First-principles data

r2SCAN with a full core hole gives an O atom (neighbours Zn at 1.84 Å (which has 3 O), Ga at 1.86 Å (4 O), Zn at 1.90 Å (4 O); 3.05 Å from the defect) at an O vacancy (charge +2; the missing O was bonded to 2 Ga and 1 Zn; nearest metals Zn at 2.8 Å, Ga at 3.0 Å, Ga at 3.1 Å, Ga at 3.1 Å and Zn at 3.1 Å) in underdense amorphous InGaZnO4 of density 5.24 g/cm³ (1 eV broadening, energy scale calibrated to ZnO's measured peak) (remark: such values missed their lab check; a learned potential made the glass; includes a lasting rearrangement of the glass) a photon energy at which the O K-edge absorption cross section first reaches 0.25 Mb of 532.18 eV, an O K-edge absorption centroid position in the 528–548 eV window of 538.70 eV, a location of the 1st of 3 maxima in the O K-edge absorption cross-section of 535.1 eV, an energy of the 2nd of 3 peaks in the O K-edge XANES of 539.6 eV and a photon energy at the 3rd of 3 O K-edge absorption maxima of 543.9 eV.